DFT results

Im$\bar{3}$m Mo(110)/Pbcn AlTaO$_{4}$(010) was studied in r2SCAN+rVV10, where its minimum interfacial distance equals 2.34 Å and its interfacial dipole energy equals 1.47 eV.